First-principles data

* ZB GaAs, Sn-H pair (Sn_Ga–H_i), charge +1, spin 1/2, about C3v symmetry, nucleus: As with 4 Ga at 2.45 Å, 6.22 Å from the atom with the most spin, mean of 3 alike: r2SCAN on HSE06 geometries (remark: this charge is never the stable one; the isotropic part lacks core polarization; in a test radical the isotropic part was over 25% off the all-electron value) A_iso(⁷⁵As) 21.6 MHz, axial hyperfine interaction parameter b for ⁷⁵As (where A∥ = a + 2b) 7.51 MHz